DFT results

We ran HSE06 on Er substituting for Al (Er(Al)) in ordered Ga0.25Al0.75P (space group P-43m, cubic) (an ordered alloy) and found that its distance from the Er atom to its nearest neighbour, P (charge 0) is 2.64 Å and its displacement of the Er atom from the lattice site (charge 0) is 0.02 Å.